Simulation summary

r2SCAN ΔSCF on HSE06 geometries predicts that the mean line of the regular Si atoms inside the amorphous SiO2 on the channel's upper face in a stack of HfO₂/SiO₂/(001) Si heterostructure (remark: one small model of the interface; includes this model's interface dipole) has a binding-energy separation between the Si 2p core level and the VBM of Si (calibrated with one measured line) of 103.11 eV.
PBEsol ΔSCF on HSE06 geometries gives the mean line of the regular Si atoms inside the amorphous SiO2 in a stack of SiO2 on Si(001) under 1.5% biaxial tension (remark: one small model of the interface; includes this model's interface dipole) a binding-energy separation between the Si 2p core level and the VBM of Si (calibrated with one measured line) of 103.68 eV.